SiF(a) + H(a) → HF(a) + Si(a) on Ru(0001)
functional: harmonic transition-state theory on optB88-vdW//rev-vdW-DF2
remark: the same calculation in rev-vdW-DF2 missed its lab check on barriers
log10 of the forward rate constant in s⁻¹ (200 °C, per site at unit coverages): -11.8
log10 of the forward rate constant in s⁻¹ (300 °C, per site at unit coverages): -7.3
log10 of the forward rate constant in s⁻¹ (400 °C, per site at unit coverages): -4.2
log10 of the backward rate constant in s⁻¹ (300 °C, per site at unit coverages): 9.5

HCOOH* + F* → HCOO* + HF* on Mo(321)
functional: harmonic transition-state theory on optB88-vdW//rev-vdW-DF2
remark: the same calculation in rev-vdW-DF2 missed its lab check on barriers
log10 of the forward rate constant in s⁻¹ (200 °C, per site at unit coverages): 5.6
log10 of the forward rate constant in s⁻¹ (300 °C, per site at unit coverages): 6.8
log10 of the forward rate constant in s⁻¹ (400 °C, per site at unit coverages): 7.6
log10 of the backward rate constant in s⁻¹ (300 °C, per site at unit coverages): 11.5